- orthorhombic PdNiIn4 (space group Fmmm, orthorhombic), neutral Pd vacancy (VPd), 24-atom cell: HISS density of states within about 0.4 eV of the Fermi level 0.328 states/eV per atom
- orthorhombic Ba2Pt3PdGa4 (space group C222, orthorhombic), Li atom occupying a Ga lattice site (LiGa) (site 2 of 3), 1 in 12: HSE density of states within about 0.4 eV of the Fermi level 0.414 states/eV per atom
- triclinic Zr5V2C2N5 (space group P1, triclinic), neutral N vacancy (Vac_{N}) (site 3 of 5), 28-atom cell: GGA-PBEsol (remark: doubtful: the cells may differ in a second way, such as a distortion that only some of them made, so their differences needn't come from the stated change) density of states within about 0.4 eV of the Fermi level 0.382 states/eV per atom
- L11 PtCu (space group R-3m, rhombohedral), Sn atom occupying a Pt lattice site (SnPt), 1 in 16: r2SCAN+rVV10 density of states within about 0.4 eV of the Fermi level 0.464 states/eV per atom
- orthorhombic MnRh6CdIn4 (space group Cmmm, orthorhombic): r²SCAN density of states within about 0.4 eV of the Fermi level 0.294 states/eV per atom, spin polarisation near the Fermi level 7.73 %, largest spin moment on one atom 4.130 μB, energy of mixing from MnRh6In5 and MnRh6Cd5 in the Cmmm structure -26.05 meV/atom
- alpha-WC, Ru atom occupying a W lattice site (RuW), 1 in 18: r2SCAN+D3(BJ)-ATM+SOC density of states within about 0.4 eV of the Fermi level 0.120 states/eV per atom
- AuAg3 (space group Pnma): HSE12 density of states within about 0.4 eV of the Fermi level 0.209 states/eV per atom
- trigonal Pt4Cu3Al3 (space group P3m1, trigonal), neutral Pt vacancy (VPt) (next to 4 Al and 4 Cu), 30-atom cell: r2SCAN+SOC density of states within about 0.4 eV of the Fermi level 0.360 states/eV per atom
- monoclinic Ti6C3O2 (space group C2/m, monoclinic): r²SCAN density of states within about 0.4 eV of the Fermi level 0.367 states/eV per atom
- hexagonal TiPdIn (space group P63/mmc, hexagonal), neutral N in an interstitial position (N_{i}), 36-atom cell: r²SCAN density of states within about 0.4 eV of the Fermi level 0.636 states/eV per atom
- triclinic Sc5SeS5 (space group P-1, triclinic), Al atom occupying a Sc lattice site (AlSc) (site 2 of 3), 1 in 15: HISS density of states within about 0.4 eV of the Fermi level 0.293 states/eV per atom
- hexagonal Ta3AlB8 (space group P6/mmm, hexagonal), neutral Al vacancy (VAl), 48-atom cell: SG4 density of states within about 0.4 eV of the Fermi level 0.232 states/eV per atom
- tetragonal ZrTiZnGa (space group I-4m2, tetragonal): HSE12s density of states within about 0.4 eV of the Fermi level 0.607 states/eV per atom
- Heusler ZrNi2Ga (space group Fm-3m, cubic): AM05 density of states within about 0.4 eV of the Fermi level 0.728 states/eV per atom
- tetragonal Fe6AlSi (space group P4/mmm, tetragonal), Ge atom occupying a Si lattice site (GeSi), 1 in 4: GGA-PBEsol density of states within about 0.4 eV of the Fermi level 0.747 states/eV per atom, spin polarisation near the Fermi level -39.79 %, net spin moment of the cell 52.57 μB, largest spin moment on one atom 2.318 μB
- tetragonal PtPdAgAl (space group P4mm, tetragonal), Ge atom occupying an Al lattice site (GeAl), 1 in 8: r²SCAN density of states within about 0.4 eV of the Fermi level 0.263 states/eV per atom
- K4W2OCl10 (space group I4/mmm), neutral Cl vacancy (3-fold site), 34-atom cell: r2SCAN+SOC density of states within about 0.4 eV of the Fermi level 0.535 states/eV per atom
- Ta2WVS8 (space group Pmm2), Te substituting for S (next to 1 Ta and 2 V), 1 in 16: vdW-DF-cx density of states within about 0.4 eV of the Fermi level 0.497 states/eV per atom, spin polarisation near the Fermi level -5.71 %, net spin moment of the cell 2.401 μB, largest spin moment on one atom 0.788 μB
- tetragonal Ti2MoCu (space group P4/mmm, tetragonal), Mn atom occupying a Ti lattice site (MnTi), 1 in 16: GGA-PBEsol density of states within about 0.4 eV of the Fermi level 0.963 states/eV per atom, spin polarisation near the Fermi level -0.11 %, net spin moment of the cell 1.142 μB, largest spin moment on one atom 1.565 μB
- monoclinic Nb4Mo3Ru7 (space group P2/m, monoclinic): HSE density of states within about 0.4 eV of the Fermi level 0.408 states/eV per atom
- Pt2In3 (space group P-3m1), Ga substituting for Pt, 1 in 12: GGA-PBEsol density of states within about 0.4 eV of the Fermi level 0.261 states/eV per atom
- tetragonal Y8AuGe5 (space group I-4, tetragonal), As atom occupying a Ge lattice site (AsGe) (site 1 of 2), 1 in 10: r²SCAN density of states within about 0.4 eV of the Fermi level 0.502 states/eV per atom
- tetragonal MnNi2 (space group I41/amd, tetragonal): DFT-LDA density of states within about 0.4 eV of the Fermi level 1.051 states/eV per atom, spin polarisation near the Fermi level 18.01 %, largest spin moment on one atom 3.477 μB
- cubic AlIrCo4 (space group F-43m, cubic): revTPSS density of states within about 0.4 eV of the Fermi level 1.107 states/eV per atom, spin polarisation near the Fermi level -64.69 %, largest spin moment on one atom 1.621 μB